Simulation summary

Ta2Nb10RhAu3 (Pmmm) by DFT-r2SCAN → DOS at E_F 1.33 per eV per atom
La3ScP5 (P6_3/mcm) by DFT-r2SCAN → DOS at E_F 0.27 per eV per atom
NbPdGe (Pnma) by DFT-r2SCAN → DOS at E_F 0.56 per eV per atom
Na4Ce3PaSe8 (R-3m) by r2SCAN+rVV10 → DOS at E_F 0.47 per eV per atom
gamma-brass Fe2Zn11 by DFT-r2SCAN → DOS at E_F 0.33 per eV per atom
Sc4Ti2Si3N3 (C2/c) by DFT-r2SCAN → DOS at E_F 0.31 per eV per atom
Mg4Pd5In (P4/mmm) by DFT-r2SCAN → DOS at E_F 0.36 per eV per atom
Fe3Sn7 (Im-3m) by DFT-r2SCAN → DOS at E_F 0.62 per eV per atom
Zr2Al (Cmcm) by DFT-r2SCAN → DOS at E_F 0.82 per eV per atom
CaRhAs2 (Pnma) by DFT-r2SCAN → DOS at E_F 0.45 per eV per atom
LuCuSb2 (P4/nmm) by DFT-r2SCAN → DOS at E_F 0.28 per eV per atom
Cu9Au2Ge (P4/mmm) by DFT-r2SCAN → DOS at E_F 0.30 per eV per atom